First-principles data

When Nd2Tb4O8(O2) (space group P2/m) is calculated with r²SCAN (remark: 4f moments left out), the net magnetization is 0.0 μB per atom. We ran r²SCAN on Ta2NbCo9 (space group P-3m1) and found that its V/N is 12 Å3/atom.